When N on O's site next to interstitial H in rutile SnO2 (space group P42/mnm) (charge 0, Cs symmetry, local vibrational mode: the highest of 4, mainly a stretch of N-H) is calculated with DFT (r2SCAN), the 1D anharmonic fundamental frequency along this mode is 3216 cm⁻¹, the anharmonic v = 0 → 2 transition wavenumber is 6270 cm⁻¹, the anharmonic fundamental ν_01 after H → D isotopic substitution is 2377 cm⁻¹, the hydrogen-to-deuterium ratio of anharmonic vibrational wavenumbers is 1.353 and the relative anharmonic correction to the harmonic frequency is -4.6 %. We ran DFT (r2SCAN) on an O atom (bonded to 4 In; 3.46 Å from the defect) at interstitial H (charge +1; as a hydroxyl; nearest metals In at 2.4 Å, In at 2.6 Å, In at 2.7 Å, Ga at 2.8 Å and Ga at 2.8 Å) in amorphous 4:1:1 indium-gallium-zinc oxide (remark: such values missed their lab check; a learned potential made the glass; includes a lasting rearrangement of the glass) and found that its NQCC C_Q for ¹⁷O is -1.75 MHz and its η_Q is 0.80. We ran G0W0@ωB97X-D3(BJ)//ωB97X-D3(BJ) on gaseous NiH(dmap) (name: (1-dimethylamino-2-propoxo)hydridonickel) (remark: not checked against measurements) and found that its binding energy of occupied level 31, counted from the highest, with levels of like energy grouped is 15.8 eV, its binding energy of occupied level 32, counted from the highest, with levels of like energy grouped is 16.4 eV, its binding energy of occupied level 33, counted from the highest, with levels of like energy grouped is 16.4 eV, its binding energy of occupied level 34, counted from the highest, with levels of like energy grouped is 16.9 eV, its binding energy of occupied level 35, counted from the highest, with levels of like energy grouped is 17.2 eV and its binding energy of occupied level 36, counted from the highest, with levels of like energy grouped is 17.3 eV. We ran DFT-PBEsol on boron diffusion in the Rh lattice (remark: the same calculation in r2SCAN missed its lab check) and found that its relative energy of substitutional B, referenced to the most stable B state there is 1.35 eV and its relative stability of the B interstitial (energy above the lowest-energy B state there) is 0.00 eV. We ran TASK on r2SCAN+rVV10 geometries on an orthorhombic (Pca2_1) ZrO2(111) ferroelectric capacitor with Ru(0001) electrodes at zero bias (6 cation planes thick, hcp Ru strained to fit the film, abrupt single-domain model, polarization counted from cubic fluorite, with 1/2 N added for each outermost cation at its top interface) (remark: not checked against measurements; such voltages were far off in lab checks, mostly with the wrong sign) and found that its built-in potential difference at zero D field (electron SBH, top minus bottom) is 0.20 V. When near-interface N_O plus H in an a-HfO2/a-In2O3 stack (5.5 angstroms inside the In2O3 (amorphous) from interface 1) is calculated with TASK (remark: one site in one model; one charge is only metastable; the glass itself may hold the carrier; the passivant doesn't stay bonded at the defect; a nearby site is lower; a lower state of another sort isn't counted; includes a wider rearrangement of the stack; an unsure charge correction; the same calculation in HSE06 missed its lab check), the (+5/+4) charge transition level above the a-In2O3 VBM is 2.41 eV. When bromine hopping between interstitial positions in CoSi (space group P213) (Br displaces a lattice Co atom and takes its site en route, HBr and H2 partial pressures of 1 bar each, dilute-solution approximation, compound formation neglected) is calculated with r2SCAN+rVV10 + harmonic transition-state theory on rescaled r2SCAN geometries and vibrations (remark: not checked against measurements; the small cell strains the interstitial, raising its energy; the small cell strains the saddle, raising its energy; one saddle of the network is mostly a move of host atoms, with an assumed prefactor; an unconverged hop may be higher), the common logarithm of the permeability coefficient in atoms per metre per second at 100 °C is -153.9, the common logarithm of the permeability coefficient in atoms per metre per second at 400 °C is -78.0 and the common logarithm of the permeability coefficient in atoms per metre per second at 800 °C is -42.8. We ran rev-vdW-DF2 on subsurface interstitial Cl under the Mo(111) surface (1.9 Cl atoms/nm², most stable site 2.15 to 4.3 Å deep) and found that its maximum atomic displacement d_max in the host is 0.67 Å and its energy cost of distorting the host lattice is 4.14 eV. When Bi on Te's site in Mg3CdTe4 (space group P-43m) (an ordered alloy) is calculated with G₀W₀@r2SCAN + r2SCAN+rVV10 relaxation energies (remark: spin-orbit coupling matters here, and is left out; a charge may not be stable; the host's gap may be too narrow; not converged with the cell's size; not checked against measurements), the ε(2+/3+) − E_v is 0.40 eV. We ran PBEsol on HSE06 geometries on the gold-tellurium pair (Au_Si–Te_Si) in c-Si (charge 0, spin 1/2, about Cs symmetry, nucleus: Si with 4 Si at 2.34 to 2.36 Å, 5.77 Å from the atom with the most spin, mean of 2 alike) (remark: the isotropic part lacks core polarization) and found that its A_iso(²⁹Si) is -8.66 MHz and its anisotropic ²⁹Si hyperfine constant b (A∥ = a + 2b) is -2.19 MHz. We ran BEEF-vdW on rev-vdW-DF2 geometries on an ordered monolayer of the carboxylic acid C5H10O2 (R-COOH → RCOO* + H*, R = butyl, H* on a surface anion) on bare tetragonal SrTiO3(001), SrO-ended (remark: this kind of calculation missed its lab check) and found that its packing density with the lower energy per molecule (3.3 vs. 4.95) is 3.30 molecules/nm². When an O atom (bonded to 1 In and 3 Zn; 3.29 Å from the defect) at interstitial H (charge +1; as a hydroxyl; nearest metals Zn at 2.4 Å, Ga at 2.4 Å, In at 2.6 Å, In at 2.6 Å and In at 2.7 Å) in amorphous In-Ga-Zn oxide (In:Ga:Zn = 1:2:1) is calculated with DFT (r2SCAN) (remark: not checked against measurements; a learned potential made the glass; without the cell's charged background, about 0.2 eV higher per unit of positive charge; with the core hole its sign may differ), the O 1s binding energy shift without final-state effects, relative to the O average in the defect-free film is 0.48 eV and the ΔE_B(O 1s, initial state) with respect to the same site in the defect-free cell is 0.12 eV. We ran rev-vdW-DF2 on the band of the Si-H stretch of SiH2 bonded to two O (the higher in wavenumber of 2 such; one mode per cell) at the reacting site after the step O-H* + O-SiH2(NEt2)* → (O)2SiH2* + HNEt2 (earlier: SiH2(NEt2)2 binds at O-H and loses NEt2 as HNEt2) on amorphous InGaZnO4 with 6.9 OH per nm² (1.2 nm² cell) (remark: such values missed their lab check in r2SCAN+rVV10; one small patch, and a learned potential made the glass; the product may have lower forms) and found that its harmonic vibrational wavenumber ν̃ is 2147 cm⁻¹. We ran RPBE//r2SCAN+rVV10 on the etch step *GaF3 + *O + HF(g) + H2O(g) → *GaF3-F + *O-H + H2O(g) (HF splitting its H-F bond over GaF3 and O, with H2O as the proton's relay) on fluorinated beta-phase Ga2O3(010) carrying 2.9 on-top F and 8.7 bridging F per nm² (in-plane cell area of 1.37 nm²) (remark: not checked against measurements; the surface is metastable, as it has a lower form) and found that its E(slab with both reactants co-adsorbed) − E(slab) − ΣE(isolated molecules) is -1.27 eV and its overall reaction energy (isolated reactants to isolated products) is -0.30 eV. When the surface reaction H2(a) → 2 H(a) on iridium (211) precovered with 2.2 MeCp per square nanometre (A = 1.82 nm²) is calculated with RPBE//rev-vdW-DF2 (remark: not checked against measurements; it may split as it lands), the energy change of the surface reaction, each species adsorbed on its own is -0.55 eV. We ran rev-vdW-DF2 on SiH3Cl(ads) → SiH2Cl(ads) + H(ads) on Si-terminated PtSi(011), axes b < a < c, at an Pt precoverage of 17.7 nm⁻² (A = 1.58 nm²) (remark: not checked against measurements; an adsorbed state may be short-lived; it may split as it lands) and found that its energy change of the surface reaction, each species adsorbed on its own is -1.29 eV.